Relaxed structures from a DFT study of interstitial C at the coincidence interface of Al3Sc(111) with N-terminated wurtzite AlN(000-1)

They can include metastable forms and reference structures, such as a clean host or a free molecule. Learned potentials proposed many of the starting structures, and made any amorphous part.

A slab (Al133CN52Sc27, net moment 2.4 μB), relaxed in r2SCAN with the first 42 atoms held:
213
Lattice="11.5584 0 0 -5.7792 10.0099 0 0 0 37.7" pbc="T T F"
N 8.093 0.797 13.529
N -0.288 1.554 13.53
Al 9.463 2.091 13.466
N 9.018 3.924 13.533
N 5.02 0.044 13.587
N 2.839 2.342 13.647
N 5.932 3.157 13.574
N 0.586 4.606 13.583
N 3.678 5.422 13.57
N 6.767 6.238 13.65
N -1.651 6.96 13.588
N 1.432 7.695 13.643
N 4.521 8.515 13.576
N -3.883 9.276 13.588
Al 3.24 0.523 14.183
Al 6.345 1.363 14.18
Al 1.031 2.829 14.208
Al 4.173 3.673 14.19
Al 7.252 4.425 14.202
Al -1.172 5.153 14.186
Al 1.919 5.875 14.188
Al 4.947 6.727 14.184
Al -3.413 7.491 14.183
Al -0.34 8.261 14.179
Al 2.761 9.023 14.195
Al 5.872 9.765 14.184
Al -2.12 7.066 16.731
Al -3.563 9.593 16.725
Al -0.656 9.577 16.728
Al 6.552 2.018 16.8
Al 0.74 2.106 16.828
Sc 3.612 2.074 16.824
Al 5.075 4.538 16.765
Al 7.989 4.525 16.83
Al -0.712 4.599 16.801
Al 2.209 4.629 16.763
Sc 6.587 7.032 16.822
Sc 0.801 7.121 16.827
Al 3.72 7.064 16.758
Al 2.271 9.589 16.826
Al 5.16 9.605 16.795
Sc 9.444 2.069 16.915
C 3.885 9.624 5.904
N 2.721 9.289 6.047
N 5.113 9.844 6.022
N 5.077 6.574 6.426
N 3.263 0.57 6.475
N 1.002 2.834 6.501
N 1.918 5.944 6.499
N -3.436 7.423 6.516
N -0.36 8.274 6.533
N 6.275 1.373 6.565
N 4.087 3.627 6.56
N 7.242 4.368 6.62
N -1.181 5.169 6.578
Al 5.02 0.068 6.806
Al -0.381 1.736 6.839
N 9.405 2.167 6.812
Al 2.739 2.292 6.817
Al 0.654 4.626 6.812
Al 3.668 5.464 6.832
Al 6.829 6.127 6.826
Al -1.657 6.994 6.844
Al 1.304 7.618 6.809
Al 7.971 1.032 6.919
Al 5.904 3.132 6.881
Al 8.967 3.942 6.933
Al -3.463 9.157 6.901
Al 4.982 8.191 7.021
N 1.504 7.771 8.723
N -3.914 9.274 8.742
N 4.985 0.028 8.833
N 8.105 0.762 8.839
N -0.286 1.514 8.792
N 2.812 2.365 8.794
N 0.554 4.663 8.792
N 3.687 5.408 8.818
N 6.781 6.21 8.843
N -1.64 6.95 8.819
N 4.598 8.502 8.775
Al 9.465 2.088 8.893
N 5.866 3.137 8.853
N 9.034 3.927 8.942
Al 3.234 0.575 9.212
Al 6.292 1.323 9.205
Al 1.035 2.863 9.175
Al 7.21 4.42 9.217
Al 1.908 5.944 9.176
Al -3.434 7.45 9.22
Al -0.308 8.263 9.183
Al 4.11 3.63 9.295
Al -1.176 5.192 9.303
Al 5.023 6.645 9.292
Al 2.792 9.004 9.277
Al -5.633 9.783 9.311
N 1.042 2.854 11.148
N 3.218 0.546 11.178
N 6.323 1.332 11.162
N 4.115 3.63 11.22
N 7.214 4.434 11.186
N -1.173 5.195 11.211
N 1.897 5.942 11.158
N 5.003 6.716 11.206
N -3.423 7.488 11.185
N -0.301 8.249 11.171
N 2.785 8.982 11.18
N 5.91 9.754 11.191
N 9.467 2.08 11.42
Al 9.003 3.947 11.536
Al 5.011 0.036 11.614
Al 8.072 0.771 11.565
Al -0.256 1.562 11.584
Al 5.909 3.134 11.638
Al 0.59 4.641 11.644
Al 3.664 5.424 11.645
Al -1.639 6.979 11.642
Al 2.806 2.341 11.66
Al 6.788 6.218 11.654
Al 1.441 7.705 11.666
Al 4.554 8.496 11.678
Al -3.863 9.267 11.667
Sc 0.806 0.428 19.221
Al 3.676 0.388 19.168
Sc 6.567 0.367 19.219
Al 9.471 0.384 19.202
Al -0.662 2.931 19.205
Al 2.208 2.934 19.17
Al 5.119 2.895 19.151
Al 7.977 2.896 19.204
Sc -2.147 5.419 19.224
Al 0.767 5.409 19.151
Sc 3.67 5.41 19.224
Al 6.544 5.381 19.172
Al -3.547 7.925 19.17
Al -0.683 7.912 19.167
Al 2.255 7.909 19.17
Al 5.122 7.922 19.151
Al 5.113 1.232 21.549
Sc 0.782 3.752 21.549
Sc -2.106 8.744 21.549
Al -0.653 1.238 21.567
Al 2.225 1.242 21.557
Al 8.006 1.233 21.564
Al -2.115 3.748 21.57
Al 3.667 3.745 21.556
Sc 6.548 3.732 21.557
Al -3.56 6.24 21.563
Al -0.67 6.244 21.554
Al 2.234 6.241 21.557
Al 5.118 6.239 21.563
Al -4.993 8.748 21.56
Al 0.785 8.74 21.552
Sc 3.678 8.739 21.551
Al 0.78 2.071 23.92
Sc 3.671 2.074 23.915
Al 6.564 2.081 23.931
Sc 9.453 2.074 23.933
Al -0.664 4.571 23.931
Al 2.23 4.577 23.921
Al 5.114 4.578 23.922
Al 8.003 4.572 23.93
Al -2.111 7.071 23.918
Sc 0.785 7.077 23.911
Al 3.68 7.07 23.915
Sc 6.564 7.073 23.942
Al -3.557 9.578 23.91
Al -0.659 9.583 23.912
Al 2.231 9.583 23.923
Al 5.12 9.581 23.918
Sc 0.781 0.395 26.278
Al 3.666 0.387 26.254
Sc 6.569 0.419 26.253
Al 9.463 0.417 26.311
Al -0.68 2.895 26.318
Al 2.235 2.894 26.289
Al 5.126 2.93 26.282
Al 8.002 2.917 26.326
Sc -2.105 5.403 26.288
Al 0.787 5.419 26.278
Sc 3.675 5.414 26.297
Al 6.568 5.382 26.317
Al -3.541 7.906 26.307
Al -0.671 7.915 26.257
Al 2.243 7.915 26.265
Al 5.122 7.911 26.305
Al 4.998 1.31 28.487
Al 0.79 8.654 28.481
Sc 0.795 3.745 28.599
Al -0.645 6.255 28.639
Al 2.194 1.215 28.686
Al 8.142 1.334 28.684
Al 3.662 3.787 28.708
Al -3.539 6.205 28.68
Al 2.247 6.241 28.684
Al 5.109 6.225 28.693
Al -4.975 8.747 28.669
Sc 3.659 8.747 28.654
Sc -2.055 8.77 28.683
Al -0.659 1.234 28.785
Al -2.08 3.737 28.799
Sc 6.536 3.712 28.787
Al 6.391 0.341 30.502
Sc 3.807 2 30.959
Al -0.468 4.674 31.026
Al -2.127 6.825 30.953
Al 3.699 7.025 31.028
Sc 6.578 6.995 31.009
Sc 0.782 7.275 30.951
Al 5.254 9.571 30.976
Al 0.847 2.034 31.054
Al 4.91 4.648 31.138
Al -3.65 9.584 31.084
Al 2.225 4.589 31.155

A slab (Al133N52Sc27, net moment 6.4 μB), relaxed in r2SCAN with the first 42 atoms held:
212
Lattice="11.5584 0 0 -5.7792 10.0099 0 0 0 37.7" pbc="T T F"
N 8.093 0.797 13.529
N -0.288 1.554 13.53
Al 9.463 2.091 13.466
N 9.018 3.924 13.533
N 5.02 0.044 13.587
N 2.839 2.342 13.647
N 5.932 3.157 13.574
N 0.586 4.606 13.583
N 3.678 5.422 13.57
N 6.767 6.238 13.65
N -1.651 6.96 13.588
N 1.432 7.695 13.643
N 4.521 8.515 13.576
N -3.883 9.276 13.588
Al 3.24 0.523 14.183
Al 6.345 1.363 14.18
Al 1.031 2.829 14.208
Al 4.173 3.673 14.19
Al 7.252 4.425 14.202
Al -1.172 5.153 14.186
Al 1.919 5.875 14.188
Al 4.947 6.727 14.184
Al -3.413 7.491 14.183
Al -0.34 8.261 14.179
Al 2.761 9.023 14.195
Al 5.872 9.765 14.184
Al -2.12 7.066 16.731
Al -3.563 9.593 16.725
Al -0.656 9.577 16.728
Al 6.552 2.018 16.8
Al 0.74 2.106 16.828
Sc 3.612 2.074 16.824
Al 5.075 4.538 16.765
Al 7.989 4.525 16.83
Al -0.712 4.599 16.801
Al 2.209 4.629 16.763
Sc 6.587 7.032 16.822
Sc 0.801 7.121 16.827
Al 3.72 7.064 16.758
Al 2.271 9.589 16.826
Al 5.16 9.605 16.795
Sc 9.444 2.069 16.915
N 3.248 0.546 6.534
N 1.02 2.859 6.53
N 4.141 3.63 6.542
N 7.25 4.407 6.545
N 1.911 5.939 6.522
N 5.024 6.719 6.542
N -3.424 7.478 6.497
N -0.31 8.251 6.54
N 6.371 1.327 6.623
N -1.2 5.165 6.558
N 2.787 9.029 6.602
N -5.646 9.798 6.559
N 9.462 2.084 6.811
Al 0.634 4.638 6.831
Al 6.859 6.189 6.825
Al 1.515 7.716 6.842
Al 5.07 0.079 6.872
Al 8.11 0.782 6.86
Al -0.289 1.629 6.864
Al 2.745 2.361 6.85
Al 5.975 3.11 6.853
Al 8.973 3.881 6.87
Al 3.638 5.445 6.865
Al -1.704 6.984 6.855
Al 4.519 8.534 6.874
Al -3.854 9.212 6.852
N 4.977 0.001 8.809
Al 9.472 2.092 8.829
N 2.843 2.342 8.791
N 5.88 3.153 8.818
N 0.556 4.655 8.805
N 3.7 5.427 8.808
N 6.77 6.227 8.797
N -1.632 6.965 8.799
N 1.416 7.73 8.81
N 4.603 8.487 8.809
N -3.87 9.303 8.797
N -0.279 1.54 8.88
N 9.029 3.937 8.882
N 8.123 0.805 8.977
Al 6.322 1.336 9.164
Al 1.042 2.861 9.193
Al 7.22 4.434 9.205
Al 1.888 5.941 9.205
Al -3.431 7.484 9.198
Al 2.783 8.997 9.179
Al 3.236 0.553 9.29
Al 4.138 3.637 9.291
Al -1.182 5.186 9.287
Al 5.027 6.706 9.291
Al -0.323 8.242 9.294
Al 5.917 9.766 9.287
N 6.299 1.34 11.147
N 3.23 0.551 11.211
N 1.065 2.861 11.159
N 4.124 3.636 11.208
N 7.219 4.44 11.168
N -1.177 5.198 11.198
N 1.904 5.932 11.172
N 5.011 6.71 11.21
N -3.426 7.481 11.173
N -0.322 8.256 11.216
N 2.78 8.968 11.16
N 5.912 9.751 11.195
Al 8.09 0.781 11.441
N 9.475 2.103 11.456
Al -0.26 1.563 11.552
Al 5.915 3.133 11.637
Al 9.005 3.947 11.554
Al 0.59 4.64 11.646
Al 5.019 0.051 11.655
Al 2.815 2.35 11.678
Al 3.673 5.429 11.65
Al 6.786 6.219 11.662
Al -1.652 6.973 11.661
Al 1.454 7.712 11.653
Al 4.544 8.503 11.656
Al -3.874 9.265 11.661
Sc 0.806 0.428 19.223
Al 3.676 0.388 19.168
Sc 6.568 0.367 19.22
Al 9.471 0.384 19.203
Al -0.661 2.932 19.205
Al 2.208 2.934 19.17
Al 5.12 2.895 19.151
Al 7.976 2.897 19.205
Sc -2.147 5.419 19.224
Al 0.767 5.409 19.151
Sc 3.67 5.41 19.225
Al 6.544 5.381 19.173
Al -3.547 7.925 19.17
Al -0.683 7.912 19.167
Al 2.255 7.909 19.171
Al 5.122 7.923 19.151
Al 5.114 1.232 21.55
Sc -2.106 8.744 21.55
Al -0.653 1.238 21.568
Al 2.226 1.242 21.558
Al 8.006 1.233 21.564
Al -2.114 3.748 21.57
Al 3.667 3.745 21.557
Sc 6.548 3.733 21.557
Sc 0.783 3.753 21.55
Al -3.56 6.241 21.564
Al -0.67 6.244 21.554
Al 2.234 6.242 21.558
Al 5.118 6.24 21.564
Al -4.993 8.748 21.56
Al 0.785 8.74 21.552
Sc 3.678 8.739 21.552
Al 0.78 2.071 23.921
Sc 3.672 2.074 23.916
Al 6.565 2.081 23.932
Sc 9.453 2.074 23.934
Al -0.664 4.571 23.931
Al 2.23 4.577 23.922
Al 5.114 4.578 23.923
Al 8.004 4.572 23.93
Al -2.11 7.071 23.918
Sc 0.785 7.077 23.912
Al 3.68 7.07 23.916
Sc 6.564 7.074 23.943
Al -3.557 9.578 23.91
Al -0.659 9.584 23.913
Al 2.231 9.583 23.924
Al 5.121 9.581 23.919
Sc 0.781 0.396 26.278
Al 3.666 0.387 26.255
Sc 6.57 0.419 26.254
Al 9.463 0.417 26.311
Al -0.68 2.896 26.318
Al 2.235 2.894 26.289
Al 5.126 2.931 26.283
Al 8.002 2.917 26.326
Sc -2.105 5.403 26.288
Al 0.787 5.42 26.279
Sc 3.675 5.414 26.298
Al 6.568 5.382 26.317
Al -3.541 7.907 26.308
Al -0.671 7.915 26.258
Al 2.244 7.916 26.265
Al 5.122 7.912 26.305
Al 4.998 1.31 28.487
Al 0.791 8.654 28.482
Sc 0.796 3.745 28.599
Al -0.644 6.255 28.64
Al 2.194 1.216 28.687
Al 8.143 1.334 28.684
Al 3.663 3.788 28.709
Al -3.539 6.206 28.68
Al 2.247 6.241 28.684
Al 5.11 6.225 28.694
Al -4.975 8.748 28.669
Sc 3.66 8.748 28.655
Sc -2.055 8.771 28.685
Al -0.658 1.234 28.785
Al -2.079 3.738 28.8
Sc 6.537 3.712 28.788
Al 6.393 0.341 30.502
Sc 3.808 2.001 30.959
Al -0.466 4.673 31.027
Al -2.126 6.822 30.953
Al 3.699 7.026 31.029
Sc 6.579 6.997 31.01
Sc 0.783 7.275 30.951
Al 5.255 9.572 30.976
Al 0.846 2.035 31.055
Al 4.911 4.649 31.139
Al -3.65 9.585 31.085
Al 2.226 4.59 31.156

A slab (Al133CN52Sc27, net moment 0.1 μB), relaxed in r2SCAN with the first 42 atoms held:
213
Lattice="11.5584 0 0 -5.7792 10.0099 0 0 0 37.7" pbc="T T F"
N 8.093 0.797 13.529
N -0.288 1.554 13.53
Al 9.463 2.091 13.466
N 9.018 3.924 13.533
N 5.02 0.044 13.587
N 2.839 2.342 13.647
N 5.932 3.157 13.574
N 0.586 4.606 13.583
N 3.678 5.422 13.57
N 6.767 6.238 13.65
N -1.651 6.96 13.588
N 1.432 7.695 13.643
N 4.521 8.515 13.576
N -3.883 9.276 13.588
Al 3.24 0.523 14.183
Al 6.345 1.363 14.18
Al 1.031 2.829 14.208
Al 4.173 3.673 14.19
Al 7.252 4.425 14.202
Al -1.172 5.153 14.186
Al 1.919 5.875 14.188
Al 4.947 6.727 14.184
Al -3.413 7.491 14.183
Al -0.34 8.261 14.179
Al 2.761 9.023 14.195
Al 5.872 9.765 14.184
Al -2.12 7.066 16.731
Al -3.563 9.593 16.725
Al -0.656 9.577 16.728
Al 6.552 2.018 16.8
Al 0.74 2.106 16.828
Sc 3.612 2.074 16.824
Al 5.075 4.538 16.765
Al 7.989 4.525 16.83
Al -0.712 4.599 16.801
Al 2.209 4.629 16.763
Sc 6.587 7.032 16.822
Sc 0.801 7.121 16.827
Al 3.72 7.064 16.758
Al 2.271 9.589 16.826
Al 5.16 9.605 16.795
Sc 9.444 2.069 16.915
N 2.349 6.29 6.242
C 3.332 7.235 6.166
N 2.979 8.577 6.301
N 4.695 6.836 6.363
N 6.368 1.271 6.515
N 1.038 2.858 6.535
N 4.157 3.543 6.534
N -1.257 5.175 6.538
N -3.501 7.475 6.519
N -0.379 8.239 6.516
N -5.589 9.863 6.545
N 3.257 0.544 6.553
N 7.188 4.396 6.552
Al 5.067 0.009 6.838
Al -0.257 1.592 6.845
N 9.483 2.101 6.782
Al 5.913 3.058 6.815
Al 8.963 3.935 6.832
Al 6.745 6.137 6.811
Al -1.645 6.948 6.843
Al 8.086 0.917 6.859
Al 2.787 2.374 6.852
Al 0.361 4.475 6.875
Al 3.743 5.226 6.921
Al 1.309 7.765 6.865
Al -3.901 9.312 6.886
Al 4.742 8.662 6.96
N 0.609 4.699 8.75
N 6.726 6.259 8.729
N 4.984 0.031 8.815
N 8.127 0.717 8.793
Al 9.471 2.085 8.823
N 2.813 2.302 8.821
N 5.912 3.098 8.83
N 3.681 5.413 8.818
N -1.713 6.976 8.811
N 1.453 7.716 8.775
N 4.569 8.515 8.839
N -3.843 9.265 8.822
N -0.292 1.588 8.935
N 8.999 3.902 8.908
Al 6.333 1.303 9.191
Al 1.056 2.873 9.209
Al 4.144 3.587 9.231
Al 7.203 4.419 9.167
Al -1.208 5.191 9.192
Al -0.353 8.244 9.203
Al -5.63 9.798 9.25
Al 3.247 0.54 9.304
Al 1.911 5.945 9.283
Al 4.985 6.721 9.293
Al -3.456 7.478 9.288
Al 2.783 8.972 9.288
N 3.233 0.542 11.228
N 6.333 1.318 11.153
N 1.063 2.88 11.17
N 4.13 3.624 11.187
N 7.204 4.455 11.151
N -1.171 5.189 11.151
N 1.903 5.936 11.199
N 5.003 6.71 11.205
N -3.447 7.466 11.212
N -0.322 8.244 11.178
N 2.766 8.978 11.197
N 5.916 9.754 11.183
Al -0.269 1.569 11.506
N 9.449 2.082 11.453
Al 9 3.941 11.492
Al 5.021 0.033 11.64
Al 8.078 0.767 11.579
Al 5.918 3.13 11.614
Al 3.68 5.409 11.649
Al -1.65 6.958 11.638
Al 2.817 2.35 11.665
Al 0.576 4.641 11.658
Al 6.771 6.209 11.69
Al 1.431 7.709 11.676
Al 4.557 8.509 11.657
Al -3.879 9.268 11.666
Sc 0.805 0.428 19.223
Al 3.676 0.388 19.168
Sc 6.567 0.367 19.22
Al 9.471 0.384 19.202
Al -0.662 2.932 19.205
Al 2.207 2.934 19.171
Al 5.119 2.895 19.152
Al 7.976 2.896 19.205
Sc -2.148 5.418 19.225
Al 0.766 5.408 19.151
Sc 3.67 5.41 19.225
Al 6.544 5.381 19.172
Al -3.547 7.925 19.17
Al -0.683 7.911 19.167
Al 2.255 7.909 19.17
Al 5.121 7.923 19.151
Al 5.113 1.232 21.55
Sc -2.107 8.744 21.55
Al -0.654 1.238 21.568
Al 2.225 1.242 21.558
Al 8.005 1.232 21.564
Al -2.115 3.748 21.57
Al 3.666 3.745 21.557
Sc 6.548 3.733 21.557
Sc 0.782 3.752 21.55
Al -3.56 6.24 21.564
Al -0.671 6.244 21.554
Al 2.234 6.241 21.558
Al 5.117 6.239 21.563
Al -4.993 8.748 21.56
Al 0.784 8.74 21.552
Sc 3.677 8.739 21.552
Al 0.779 2.071 23.921
Sc 3.671 2.074 23.916
Al 6.564 2.081 23.932
Sc 9.452 2.074 23.934
Al -0.664 4.571 23.931
Al 2.229 4.577 23.922
Al 5.114 4.578 23.923
Al 8.003 4.572 23.93
Al -2.111 7.071 23.918
Sc 0.784 7.077 23.912
Al 3.679 7.07 23.916
Sc 6.564 7.073 23.943
Al -3.558 9.578 23.91
Al -0.66 9.583 23.913
Al 2.23 9.583 23.923
Al 5.12 9.58 23.919
Sc 0.781 0.395 26.278
Al 3.665 0.386 26.255
Sc 6.569 0.419 26.254
Al 9.463 0.417 26.311
Al -0.681 2.895 26.318
Al 2.234 2.894 26.289
Al 5.125 2.93 26.283
Al 8.002 2.917 26.326
Sc -2.106 5.403 26.288
Al 0.786 5.419 26.278
Sc 3.675 5.413 26.298
Al 6.568 5.382 26.317
Al -3.541 7.906 26.308
Al -0.671 7.915 26.257
Al 2.243 7.915 26.265
Al 5.121 7.911 26.305
Al 4.997 1.309 28.487
Al 0.79 8.654 28.481
Sc 0.794 3.745 28.6
Al -0.645 6.255 28.64
Al 2.193 1.215 28.687
Al 8.142 1.334 28.684
Al 3.661 3.787 28.709
Al -3.539 6.205 28.681
Al 2.246 6.241 28.684
Al 5.109 6.224 28.693
Al -4.976 8.747 28.669
Sc 3.659 8.747 28.655
Sc -2.056 8.77 28.684
Al -0.659 1.233 28.785
Al -2.08 3.737 28.8
Sc 6.536 3.712 28.788
Al 6.391 0.341 30.502
Sc 3.807 2 30.959
Al -0.469 4.675 31.026
Al -2.127 6.825 30.953
Al 3.698 7.025 31.029
Sc 6.578 6.995 31.009
Sc 0.782 7.275 30.951
Al 5.254 9.571 30.977
Al 0.846 2.034 31.054
Al 4.909 4.648 31.139
Al -3.65 9.583 31.084
Al 2.224 4.589 31.156

A slab (Al133N52Sc27, net moment 6.5 μB), relaxed in r2SCAN with the first 42 atoms held:
212
Lattice="11.5584 0 0 -5.7792 10.0099 0 0 0 37.7" pbc="T T F"
N 8.093 0.797 13.529
N -0.288 1.554 13.53
Al 9.463 2.091 13.466
N 9.018 3.924 13.533
N 5.02 0.044 13.587
N 2.839 2.342 13.647
N 5.932 3.157 13.574
N 0.586 4.606 13.583
N 3.678 5.422 13.57
N 6.767 6.238 13.65
N -1.651 6.96 13.588
N 1.432 7.695 13.643
N 4.521 8.515 13.576
N -3.883 9.276 13.588
Al 3.24 0.523 14.183
Al 6.345 1.363 14.18
Al 1.031 2.829 14.208
Al 4.173 3.673 14.19
Al 7.252 4.425 14.202
Al -1.172 5.153 14.186
Al 1.919 5.875 14.188
Al 4.947 6.727 14.184
Al -3.413 7.491 14.183
Al -0.34 8.261 14.179
Al 2.761 9.023 14.195
Al 5.872 9.765 14.184
Al -2.12 7.066 16.731
Al -3.563 9.593 16.725
Al -0.656 9.577 16.728
Al 6.552 2.018 16.8
Al 0.74 2.106 16.828
Sc 3.612 2.074 16.824
Al 5.075 4.538 16.765
Al 7.989 4.525 16.83
Al -0.712 4.599 16.801
Al 2.209 4.629 16.763
Sc 6.587 7.032 16.822
Sc 0.801 7.121 16.827
Al 3.72 7.064 16.758
Al 2.271 9.589 16.826
Al 5.16 9.605 16.795
Sc 9.444 2.069 16.915
N 3.238 0.551 6.542
N 4.133 3.627 6.533
N 1.894 5.926 6.542
N 5.012 6.71 6.534
N -3.433 7.479 6.542
N -0.329 8.248 6.518
N 6.346 1.317 6.568
N 1.011 2.847 6.575
N 7.241 4.389 6.581
N -1.218 5.164 6.591
N 2.782 9.02 6.552
N 5.897 9.797 6.572
Al 5.058 0.009 6.844
N 9.464 2.092 6.814
Al 2.784 2.39 6.85
Al 5.91 3.113 6.833
Al -1.603 6.958 6.849
Al 8.094 0.838 6.874
Al -0.294 1.561 6.853
Al 9.005 3.912 6.862
Al 0.523 4.606 6.86
Al 3.698 5.385 6.864
Al 6.796 6.144 6.861
Al 1.393 7.745 6.852
Al 4.606 8.538 6.856
Al -3.932 9.296 6.865
N 4.984 0.038 8.812
Al 9.463 2.086 8.825
N 2.816 2.317 8.806
N 5.897 3.124 8.826
N 0.603 4.673 8.817
N 3.675 5.436 8.807
N 6.776 6.245 8.8
N -1.684 6.979 8.817
N 1.464 7.713 8.793
N 4.533 8.481 8.802
N -3.842 9.263 8.806
N 8.104 0.755 8.881
N -0.295 1.575 8.934
N 9.009 3.906 8.934
Al 6.318 1.325 9.213
Al 1.044 2.863 9.218
Al 4.129 3.619 9.23
Al 7.218 4.42 9.204
Al -1.194 5.186 9.208
Al -0.335 8.252 9.203
Al 5.905 9.768 9.181
Al 3.239 0.544 9.293
Al 1.907 5.94 9.292
Al 5.003 6.714 9.278
Al -3.43 7.483 9.295
Al 2.776 8.984 9.289
N 5.908 9.738 11.149
N 3.228 0.546 11.218
N 6.315 1.332 11.165
N 1.063 2.866 11.176
N 4.123 3.634 11.182
N 7.207 4.446 11.171
N -1.172 5.194 11.166
N 1.905 5.938 11.209
N 5.006 6.71 11.201
N -3.434 7.475 11.218
N -0.316 8.252 11.177
N 2.768 8.978 11.202
Al -0.271 1.553 11.497
N 9.454 2.085 11.459
Al 9.006 3.941 11.506
Al 5.015 0.037 11.644
Al 8.076 0.775 11.554
Al 5.909 3.137 11.631
Al -1.642 6.964 11.644
Al 2.815 2.35 11.669
Al 0.578 4.636 11.651
Al 3.68 5.419 11.653
Al 6.777 6.214 11.679
Al 1.436 7.712 11.678
Al 4.555 8.505 11.655
Al -3.887 9.271 11.659
Sc 0.806 0.428 19.223
Al 3.676 0.388 19.168
Sc 6.567 0.367 19.22
Al 9.471 0.384 19.203
Al -0.662 2.932 19.206
Al 2.207 2.934 19.171
Al 5.119 2.895 19.151
Al 7.976 2.896 19.205
Sc -2.148 5.418 19.225
Al 0.766 5.408 19.151
Sc 3.67 5.41 19.225
Al 6.544 5.381 19.173
Al -3.547 7.925 19.17
Al -0.683 7.912 19.167
Al 2.255 7.909 19.17
Al 5.121 7.923 19.151
Al 5.113 1.232 21.55
Sc -2.107 8.744 21.55
Al -0.654 1.238 21.568
Al 2.225 1.242 21.558
Al 8.005 1.233 21.564
Al -2.115 3.748 21.57
Al 3.666 3.745 21.557
Sc 6.548 3.733 21.558
Sc 0.782 3.752 21.55
Al -3.56 6.24 21.564
Al -0.671 6.244 21.554
Al 2.234 6.241 21.558
Al 5.117 6.239 21.564
Al -4.993 8.748 21.56
Al 0.784 8.74 21.552
Sc 3.677 8.739 21.552
Al 0.779 2.071 23.921
Sc 3.671 2.074 23.916
Al 6.564 2.081 23.932
Sc 9.452 2.074 23.934
Al -0.664 4.571 23.931
Al 2.23 4.577 23.922
Al 5.114 4.578 23.923
Al 8.003 4.572 23.93
Al -2.111 7.071 23.918
Sc 0.784 7.077 23.912
Al 3.679 7.07 23.916
Sc 6.564 7.073 23.943
Al -3.557 9.578 23.911
Al -0.66 9.583 23.913
Al 2.231 9.583 23.924
Al 5.12 9.58 23.919
Sc 0.781 0.395 26.278
Al 3.665 0.386 26.255
Sc 6.569 0.419 26.254
Al 9.463 0.417 26.312
Al -0.68 2.895 26.318
Al 2.234 2.894 26.289
Al 5.126 2.93 26.283
Al 8.002 2.917 26.327
Sc -2.106 5.403 26.288
Al 0.786 5.419 26.278
Sc 3.675 5.414 26.298
Al 6.568 5.382 26.317
Al -3.541 7.906 26.308
Al -0.671 7.915 26.258
Al 2.243 7.915 26.265
Al 5.121 7.911 26.305
Al 4.997 1.31 28.487
Al 0.79 8.653 28.482
Sc 0.795 3.745 28.599
Al -0.645 6.254 28.64
Al 2.193 1.216 28.687
Al 8.142 1.334 28.685
Al 3.662 3.787 28.709
Al -3.54 6.205 28.681
Al 2.246 6.241 28.684
Al 5.109 6.225 28.694
Al -4.976 8.747 28.669
Sc 3.659 8.747 28.655
Sc -2.056 8.77 28.685
Al -0.659 1.234 28.785
Al -2.08 3.737 28.799
Sc 6.536 3.712 28.788
Al 6.391 0.341 30.502
Sc 3.807 2 30.959
Al -0.468 4.672 31.027
Al -2.128 6.821 30.953
Al 3.698 7.024 31.029
Sc 6.578 6.996 31.01
Sc 0.782 7.274 30.951
Al 5.254 9.572 30.977
Al 0.846 2.034 31.054
Al 4.91 4.648 31.14
Al -3.65 9.585 31.085
Al 2.225 4.589 31.155
